Calculated properties

phonons alone in r2SCAN, at 300 K run on Sc8As4S3 (space group C2/m) finished: electronic mean free path ℓ at T = 300 K from r²SCAN, with any spin–orbit coupling correction included = 5.9 nm, ρph(300 K) = 44.92 μΩ-cm
r2SCAN run on tetragonal Sc2SiTe (space group I4_1/amd, no. 141) finished: ρ = 4.39 g/cm3, E_hull (compound itself excluded from the hull) = 102 meV/atom, atomisation energy per atom = 4.76 eV/atom, D(EF) = 0.15 per eV per atom
r2SCAN run on orthorhombic AlSbO4 (space group Cmmm, no. 65) finished: maximum directional lattice thermal conductivity at 300 K from the Boltzmann transport equation with r2SCAN = 57.97 W/mK, relative increase in r²SCAN κ_lat at T = 300 K on removing phonon-isotope scattering = 1.05 %
r2SCAN run on TmCo2Ge2 (space group I4/mmm) (remark: 4f moments left out) finished: magnetization M = 0.0 μ_B/atom
PBE0 run on tetragonal WO2F (space group I4/mcm, no. 140) finished: heat of formation = -2.2 eV/atom
r2SCAN run on monoclinic Ta2Nb2C3 (space group C2/m, no. 12) finished: calculated band gap = 0.0 eV
r2SCAN run on cubic Mg3SbN (100) (space group Pm-3m, no. 221) finished: surface energy σ = 1.0 J m⁻²
r2SCAN+U run on Y2MnFeO6 (space group P21/c) finished: phonon mean free path at 50% cumulative lattice thermal conductivity at 300 K (BTE, r2SCAN+U) = 28.6 nm, four-phonon contribution to the total scattering rate of heat-carrying phonons at 300 K (BTE, r2SCAN+U) = 6.2 %, fraction of bulk lattice thermal conductivity retained at a grain size of 50 nm (300 K, r2SCAN+U) = 66.8 %
r2SCAN run on tetragonal Ca5Zn3 (space group I4/mcm, no. 140) finished: magnetization M = 0.1 μ_B/atom
PBEsol, for the best-conducting or the mean polarisation run on monoclinic SrZr4Te8 (space group C2/m, no. 12), wavelength: 555, thickness: 200 (remark: above a zero of ε1 at 1.79 eV that is too damped to count) finished: energy of the first plasmon for the polarisation of highest conductivity or averaged over polarisations = 15.38 eV
Boltzmann equation in PET-OMat, on a structure that the potential relaxed and DFT didn't run on clinopyroxene SrMnGe2O6, temperature: 300 (remark: without scattering by spins) finished: BTE-calculated LTC along the b axis at 300 K using a machine-learning force field (MLFF) = 3.08 W/mK, lattice thermal conductivity along [001] at 300 K obtained by solving the BTE with MLIP force constants = 4.08 W/mK
r2SCAN run on rhombohedral CaGa2Sb2O7 (space group R32, no. 155) finished: B0 = 61 GPa
r2SCAN run on pyrite-type PtBi2 (110) finished: surface energy σ = 0.7 J m⁻²
r2SCAN, from the Fermi surface run on trigonal HfTe2 (space group P-3m1, no. 164) finished: average plasma frequency ωp = 1.79 eV
r2SCAN+rVV10, with independent particles run on monoclinic HgZrS2 (space group C2/m, no. 12) finished: optical constant k of the film at 365 nm = 1.49, film refractive index at 365 nm = 2.20
r2SCAN, from the Fermi surface run on Sc3IrC4 (space group C2/m) finished: average plasma frequency ωp = 2.09 eV
MPB, on r2SCAN+rVV10 with the gap of HSE06 run on orthorhombic MgZn2S3 (space group Cmc2_1, no. 36) finished: shortest wavelength with anomalous dispersion in a waveguide = 666 nm
r2SCAN run on rhombohedral KYTe2 (10-11) (space group R-3m, no. 166) finished: surface energy σ = 0.4 J m⁻²
HSE06 run on tetragonal Zn2GeS4 (space group I-42m, no. 121), temperature: 300 finished: κL along c at 300 K (HSE06, phonon BTE) = 17.05 W/mK
r2SCAN run on Mg2HfZr2 (space group I4/mmm) finished: heat of formation = 0.0 eV/atom
an independent-particle absorption spectrum (r2SCAN, shifted to HSE06's gap) run on arsenopyrite-type RuAsS finished: calculated absorption onset offset E_onset − Eg = 0.45 eV, birefringence Δn at 589 nm = 0.970, index of refraction at 589 nm = 4.96
Boltzmann equation in r2SCAN+rVV10 run on orthorhombic ordered InSb0.25P0.75 (space group Amm2, no. 38) finished: wave-like tunneling fraction of the lattice thermal conductivity at 300 K from the Boltzmann transport equation with r2SCAN = 0.30 %, mean relative phonon linewidth at 300 K (BTE, r2SCAN) = 0.61 %
r2SCAN run on orthorhombic FeAl6 (101) (space group Cmcm, no. 63), ISPIN = 1 finished: E_vac − EF = 4.2 eV
r2SCAN+rVV10 run on orthorhombic SrSCl (space group Immm, no. 71) finished: magnetization M = 0.0 μ_B/atom
r2SCAN run on tetragonal Ti2TaSi2 (space group P4/mbm, no. 127) finished: ρ = 7.27 g/cm3, E_hull (compound itself excluded from the hull) = -7 meV/atom, atomisation energy per atom = 6.10 eV/atom, D(EF) = 0.41 per eV per atom
PBEsol+DMFT at 600 K with no U on the anions run on MnPdTeO6 (space group P-31c) finished: photon energy at which an insulator's DMFT absorption coefficient reaches 5 μm⁻¹ = 1.6 eV, α_DMFT(λ = 633 nm) = 17.8 per μm, reflectance at a wavelength of 633 nm from dynamical mean-field theory = 31 %, paramagnetic band gap in the DMFT optical calculation = 1.6 eV, DMFT solar absorptance of a 200 nm film = 53.1 %
ensemble Monte Carlo (on r2SCAN's valleys corrected by HSE06) run on Ca2Cu2HfS5 (space group C2/m) (remark: still rising where the simulation ends) finished: peak drift velocity vp of electrons = 1.20 10⁷ cm/s
r2SCAN, with independent particles run on orthorhombic In5Ge (space group Cmmm, no. 65) finished: optical constant k of the film at 248 nm = 2.53, film refractive index at 248 nm = 0.30
r2SCAN with independent particles and HSE06's gap, at 589 nm run on monoclinic SiPN3 (space group P2_1, no. 4) finished: double refraction at 589 nm (if that is longer than the direct-gap wavelength) = 0.108, refractive index at 589 nm (for photon energies below the direct gap) = 1.97
HSE06 run on monoclinic KSmPdO3 (space group C2/m, no. 12) finished: high-frequency dielectric constant = 4.29, lowest optical phonon frequency at Γ = 81 cm⁻¹, wavenumber of the highest vibrational mode at the Brillouin zone center with TO–LO splitting = 772 cm⁻¹
Boltzmann equation in r2SCAN+rVV10, with Cd's mass set to 24.3 run on orthorhombic ordered Mg0.75Cd0.25O (space group Pmn2_1, no. 31), temperature: 300, mass of: Cd, mass: 24.3 finished: off-diagonal share of the phonon thermal conductivity at 300 K from r2SCAN Boltzmann transport with one atomic species assigned a different mass = 1.26 %, Γ_4ph/Γ_total of heat-carrying phonons at 300 K (r2SCAN, BTE, mass of one element changed) = 6.7 %, Λ50 at 300 K (phonon BTE, r2SCAN, mass of one element changed) = 55.1 nm, BTE-calculated LTC along the a axis at 300 K using r2SCAN with one element assigned a different mass = 35.92 W/mK, b-direction κph at 300 K from the Peierls–Boltzmann equation at the r²SCAN level, with one element assigned a different atomic mass = 34.40 W/mK, κph ∥ c (300 K, phonon BTE, DFT-r2SCAN, modified mass for one element) = 45.85 W/mK
HSE06 run on rhombohedral Y2SiTe (space group R-3m, no. 166), temperature: 300 (remark: without scattering by electrons; metallic, and in good metals electrons carry most of the heat; the lattice part leaves out scattering by electrons, so may be too high) finished: lattice thermal conductivity along the most conductive direction at 300 K from the Boltzmann transport equation with HSE06 = 12.98 W/mK, κL,avg (300 K, isotopically pure, BTE, HSE06) = 13.18 W/mK, phonon thermal conductivity along a at 300 K from the BTE with HSE06 force constants = 12.24 W/mK, bb component of the lattice thermal conductivity tensor at 300 K (BTE with HSE06 force constants) = 12.24 W/mK, κL along c at 300 K (HSE06, phonon BTE) = 12.98 W/mK